{"formula": "trigonal MgAs2O6", "sg": "P-31m, no. 162", "case": "neutral Vac_{O} defect, 27-atom cell", "xc": "HSEsol", "theoretical widest band gap in the vicinity of the Fermi level [eV]": 2.889, "theoretical energy of the lowest unoccupied state relative to the highest occupied state [eV]": 2.889}
{"formula": "rhombohedral SnGeBi2Te5", "sg": "R3m, no. 160", "case": "S_{Te} defect (next to 6 Bi), 1 in 20", "xc": "optB88-vdW", "remark": "doubtful: it includes the strain energy of another functional's geometry", "energy of substitution [eV]": -0.37}
{"formula": "monoclinic Y6CSe3S2(0 1 0) slab", "sg": "C2/m, no. 12", "case": "11.6 Å film", "xc": "GGA-PBEsol", "vacuum work function [eV]": 2.89}
{"formula": "orthorhombic Au5Ta", "sg": "Amm2, no. 38", "case": "neutral Vac_{Au} defect (site 2 of 5), 36-atom cell", "xc": "r²SCAN", "average outward displacement of the defect's nearest neighbors [Å]": -0.062, "largest displacement magnitude among host-lattice atoms [Å]": 0.105}
{"formula": "PtI2Br", "sg": "C2/c", "xc": "r²SCAN", "remark": "doubtful", "harmonic mean of the directional hole effective masses [mₑ]": 1.834}
{"formula": "RbK2ReO4", "sg": "I-4", "xc": "DFT-LDA", "theoretical energy gap [eV]": 1.95}
{"formula": "KSe", "sg": "P-62m", "case": "neutral Se vacancy (site 1 of 2), 36-atom cell", "xc": "GGA-PBEsol", "theoretical widest band gap in the vicinity of the Fermi level [eV]": 0.647, "theoretical energy of the lowest unoccupied state relative to the highest occupied state [eV]": 0.647}
{"formula": "monoclinic Al2GaCu3Se6", "sg": "C2, no. 5", "case": "Sn_{Al} defect (site 1 of 3), 1 in 8", "xc": "HSE", "remark": "doubtful: a missing or small moment may come from starting with too little spin, or none", "theoretical widest band gap in the vicinity of the Fermi level [eV]": 0.873, "theoretical energy of the lowest unoccupied state relative to the highest occupied state [eV]": 0.000, "net magnetic moment of the simulation cell (spin only) [Bohr magnetons]": 0.000, "largest on-site spin moment [Bohr magnetons]": 0.000}
{"formula": "tetragonal InPd4Mn3", "sg": "I4/mmm, no. 139", "xc": "r²SCAN", "density of states N(E) averaged over approximately E_F ± 0.4 eV [states/eV per atom]": 0.339, "largest on-site spin moment [Bohr magnetons]": 4.272}
{"formula": "rhombohedral AuSr4N2I", "sg": "R-3m, no. 166", "case": "neutral Vac_{Au} defect, 32-atom cell", "xc": "HSE", "remark": "doubtful", "theoretical energy of the lowest unoccupied state relative to the highest occupied state [eV]": 0.313}
{"formula": "hexagonal Pt6WV", "sg": "P-6m2, no. 187", "xc": "HSE", "density of states N(E) averaged over approximately E_F ± 0.4 eV [states/eV per atom]": 0.448}
{"formula": "monoclinic ordered Ta0.5Nb0.5As0.125P0.875", "sg": "Cm, no. 8", "case": "Mo_{Ta} defect (site 2 of 4), 1 in 8", "xc": "HSE", "density of states N(E) averaged over approximately E_F ± 0.4 eV [states/eV per atom]": 0.210}
{"formula": "tetragonal Sn4Pd(1 0 1) slab", "sg": "P4/nbm, no. 125", "case": "8.5 Å film", "xc": "GGA-PBEsol", "surface energy [J/m²]": 0.62}
{"formula": "hexagonal Hf2As", "sg": "P-62m, no. 189", "xc": "HSE12", "theoretical energy gap [eV]": 0.00}
{"formula": "monoclinic CoTiSi", "sg": "C2/m, no. 12", "xc": "r²SCAN", "volume [Å³/atom]": 14.3}
{"formula": "Y8ZnP3Te4", "sg": "R-3m", "case": "neutral Y vacancy (next to 3 P and 3 Te), 32-atom cell, from the pure elements", "xc": "HSE", "remark": "doubtful: it includes the strain energy of another functional's geometry", "formation enthalpy [eV]": 3.39}